1. HfZrO4 (Pc), C–Sr complex (C_O–Sr_Hf), polar orthorhombic phase, Hf and Zr in alternate (001) planes, charge -1, spin 1/2, on the O site with 2 Hf and 1 Zr at a mean 2.11 Å, about C1 symmetry, nucleus: Sr with 7 O at 2.36 to 3.06 Å and 1 C at 2.61 Å, part of the defect, 2.61 Å from the atom with the most spin: PBEsol on HSE06 geometries (remark: the isotropic part lacks core polarization) isotropic hyperfine interaction constant A_iso for ⁸⁷Sr 2.47 MHz, ⁸⁷Sr anisotropic hyperfine coupling b (A∥ = a + 2b) -0.63 MHz